Simulation summary

PbSi5 in P3m1, Al dopant on a Pb site (AlPb), substitution level 1/4 / DFT (PBE) / DOS within ~0.4 eV of E_F: 0.113 states/eV per atom
Cr3Si in Pm-3n, neutral Si-on-Cr antisite, 32-atom cell / DFT-LDA / DOS within ~0.4 eV of E_F: 0.693 states/eV per atom
Ta2Nb2AsP3 in Pmm2 / LAK / DOS within ~0.4 eV of E_F: 0.177 states/eV per atom
VW2NbS8 in Pmm2, As substituting for S (next to 2 Nb and 1 W), 6.25% As / optB88-vdW (remark: doubtful: the average over energy may be far from the value at the Fermi level itself, and can even change the other way) / DOS within ~0.4 eV of E_F: 0.502 states/eV per atom